Calculations on PtGeAs in No. 14 with r²SCAN yield a modulus of the arsenic nuclear quadrupole coupling e²Qq/h of 44.6 MHz and a highest nuclear quadrupole resonance frequency of arsenic of 24.1 MHz.
Calculations on Y3C2Sb in No. 194 with r²SCAN yield an average volume per atom of 20.4 Å3/atom.
Calculations on C3H3O3N2Br in No. 11 with HSE yield a calculated Eg^dir of 4.13 eV and a calculated Eg^SOC of 4.13 eV.
Calculations on Ti2IrPdAl2 in No. 187 with r²SCAN yield an imaginary part of the interband dielectric function at 3 eV of 10 and an imaginary part of the interband dielectric function at 5 eV of 8.8.
With r²SCAN, we obtain for Ba3Ag2In3 in No. 12 a zz component of the Ag electric-field-gradient tensor in its principal axis system of 14.6 ×10²¹ V/m² and an Ag quadrupolar asymmetry parameter ηQ of 0.31.
Calculations on AgReCl6 in No. 12 with r2SCAN+rVV10 yield an E_hull of 27 meV atom⁻¹, a cohesive energy per atom of 3.17 eV/atom, a density of 4.34 g/cm3 and an energy of formation including the spin-orbit interaction of -0.788 eV/atom.
Calculations on CaLa2Rh9 in No. 166 with r²SCAN yield an imaginary part of the interband dielectric function at 0.5 eV of 90, an imaginary part of the interband dielectric function at 0.75 eV of 58, an imaginary part of the interband dielectric function at 1 eV of 49, an imaginary part of the interband dielectric function at 1.25 eV of 41, an imaginary part of the interband dielectric function at 1.5 eV of 43 and an imaginary part of the interband dielectric function at 2 eV of 27.
Calculations on Y3Zr4 in No. 176 with r²SCAN yield a 4d-projected local density of states at the Fermi level per eV per yttrium atom of 1.01 and a 4d-projected local density of states at the Fermi level per eV per zirconium atom of 1.14.
Calculations on EuAcAl3O7 in No. 4 with r²SCAN yield a zz component of the Eu electric-field-gradient tensor in its principal axis system of -15.5 ×10²¹ V/m², a Eu quadrupolar asymmetry parameter ηQ of 0.59, a modulus of the europium nuclear quadrupole coupling e²Qq/h of 338 MHz, a highest nuclear quadrupole resonance frequency of europium of 95.7 MHz, a zz component of the Ac electric-field-gradient tensor in its principal axis system of -35.8 ×10²¹ V/m² and an Ac quadrupolar asymmetry parameter ηQ of 0.18.
Calculations on CaBe2Ge2-type ThCo2P2 with r²SCAN yield a ρλ figure of merit along the worst transport axis of 135 ×10⁻¹⁶ Ω m².
With HSE, we obtain for KPdBrF2 in No. 63 a calculated Eg of 0.00 eV.
With HSE, we obtain for C6H4N3Cl in No. 2 a calculated Eg^dir of 3.71 eV and a calculated Eg^SOC of 3.71 eV.